Ca5MgLa4 [P2/m, No. 10]
functional: PBEsol
mean distance from Ca to its 12 nearest neighbours: 3.723 Å
mean distance from Mg to its 12 nearest neighbours: 3.667 Å

CaLaCd2Si2 [Imm2, No. 44]
functional: r2SCAN
mean distance from Ca to its 12 nearest neighbours: 3.336 Å

SrCa3Au4Sb4 [Fmm2, No. 42]
functional: r2SCAN
mean distance from Ca to its 12 nearest neighbours: 3.444 Å